According to r2SCAN-D4/SMD//B3LYP-D4, the aqueous cleavage of the Si-Si bond of SiF2-Si on an edge of a ten-atom cage cut from silicon and capped with H, as on a (100) face (a cluster model of silicon) by acid hydrolysis with H3O⁺ (with 3 extra explicit water molecules and 1 M etchant, via an associative route) (remark: this method missed its lab check; in ωB97M-V/SMD it lies below a neighboring minimum, so is no barrier from that side; probably too high, as the hydronium must stay beside the bond) has a relative Gibbs energy of TS2 (hydrogen transfer, 25 °C, separated reactants as zero) of 74.5 kJ mol⁻¹ and a Gibbs free energy of the fourth transition state (H transfer) relative to the separated reactants at 25 °C of 103.4 kJ mol⁻¹.
At the RPBE on r2SCAN geometries level, sodium on the aluminum site in Mo3Al in No. 223 (remark: not checked against measurements) shows a Na impurity formation energy, referenced to bulk Na and bulk Al of 4.59 eV.
At the r2SCAN meta-GGA level, Pt2Si in I4/mmm (in tension along [100], other stresses relaxed) shows a smallest Christoffel matrix eigenvalue ρv² over all directions at 9.4% tensile strain of 12.5 GPa.
At the r2SCAN on HSE06 geometries level, carbon on the oxygen site paired with calcium on the aluminum site in alpha-Al2O3 in No. 167 (charge -1, spin 1, about C1 symmetry, nucleus: O with 4 Al at 1.85 to 2.01 Å, 2.63 Å from the atom with the most spin) shows a ¹⁷O CQ of 2.53 MHz and a Voronoi spin population of the atom of 0.051 electrons.